DFT results

HSE gives a Si dangling bond (backed by one Ge, one O and one Si) near the interface of HfO2/SiO2 on Si0.75Ge0.25(001) strained to Si (0.6 Å into the Si0.75Ge0.25 from interface 1, the upper (001) face of Si0.75Ge0.25 against SiO2, total charge 0, reaction: Si-F + H2O → Si-OH + HF) (remark: one path at one site in one model; the molecule starts bonded to another atom; not checked against measurements) an energy of the initial state relative to the neutral passivated site alone and H2O in the gas of -1.47 eV.
r2SCAN+rVV10 predicts that a Si dangling bond back-bonded to two O atoms and one Si atom near the SiO2/Si0.75Ge0.25(110) interface (Si0.75Ge0.25 strained to Si) (1.4 Å into the amorphous SiO2 from interface 1, total charge 0, reaction: Si-H + H2O → Si-OH + H2) (remark: one path at one site in one model; not checked against measurements) has an energy of the initial state relative to the neutral passivated site alone and H2O in the gas of -0.62 eV and an energy of the transition state relative to the neutral passivated site alone and H2O in the gas of 1.03 eV.